Simulation summary

formula & system & theory & remark & shortest N-Ta distance from the solute [angstrom] & shortest N-Rh distance from the solute [angstrom] & Bader charge on the N solute atom [e] & Voronoi atomic volume of segregated N [Å^3] \\
\hline
N at the coincidence interface of Rh(111) with Ta-terminated WC-type TaN(0001) & most stable site, one solute atom per 1.00 nm², matched at 16:13 surface cells, rotated by 13.9°, TaN strained by 1.5% and 1.5% & r2SCAN & an idealized interface, with no sites tried inside the TaN & 2.05 & 2.25 & -1.45 & 10.4 \\